an As dangling bond backed by one each of As, Ga and In, with O in the As position, near the interface of Al<sub>2</sub>O<sub>3</sub> on As-terminated In<sub>0.5</sub>Ga<sub>0.5</sub>As(001) (1.3 Å into the In0.5Ga0.5As from interface 2, the lower As-terminated (001) face of In0.5Ga0.5As against Al2O3) was studied in DFT-HSE06 (remark: one site in one model), where its net spin moment (charge state 0) equals 0.00 μB, its length of the O atom's shortest bond, to As (charge state 0) equals 1.788 Å and its intrinsic atomic orbital (IAO) charge of the O atom (charge state 0) equals -0.83 e.
a regular Ge-Ge bond with added H near the GeO<sub>2</sub>/Ge(001) interface (model 2) (0.0 Å into the Ge from interface 1) was studied in DFT-HSE06 (remark: one site in one model), where its net spin moment (charge state -1) equals 0.00 μB, its length of the H atom's shortest bond, to Ge (charge state -1) equals 1.545 Å and its intrinsic atomic orbital (IAO) charge of the H atom (charge state -1) equals -0.08 e.